DFT results

At the PBEsol level, AcLi3As2 in No. 164 shows an electron effective mass of 0.25 electron masses.
At the SCAN+rVV10 level, C10H6As4Te4 in No. 69 (remark: doubtful) shows an electron effective mass of 0.67 electron masses.
According to r2SCAN, scheelite NbLuO4 (+0.8% equibiaxial strain in (001)) has an electron effective mass of 2.29 electron masses.
At the r2SCAN level, Bi2Au3KRb2 in No. 166 (shear strain of +1.5% between the [0001] and [11-20] directions) shows an electron effective mass of 0.32 electron masses.
According to HSE06+D3(BJ), C4H9PO4S in No. 7 (uniaxial strain ∥ [001]: +3%) (remark: doubtful) has an electron effective mass of 1.92 electron masses.
At the PBEsol level, Sn2YNaO6 in No. 123 (lattice fixed to that of NaLaSn2O6) shows an electron effective mass of 0.21 electron masses.
Measurements on Nb2O5 (α) find an electron mass of 4 m_e (oxygen-deficient, n-type, Seebeck effect). At the MGGAC level, M-Nb2O5 in No. 139 shows an electron effective mass of 0.54 electron masses.
At the PBEsol level, B2CSe in I-42d shows an electron effective mass of 0.32 electron masses.
According to PBEsol, ScYGe2O7 in No. 5 has an electron effective mass of 0.47 electron masses.
According to MVS, CSe2 in No. 62 has an electron effective mass of 1.29 electron masses.
According to PBEsol, MoLi3O3Cl3 in No. 146 has an electron effective mass of 3.77 electron masses.
According to r2SCAN, Zn2HgCd2Te5 in No. 160 (R3m site ordering, fraction of unlike pairs = 30%) has an electron effective mass of 0.07 electron masses.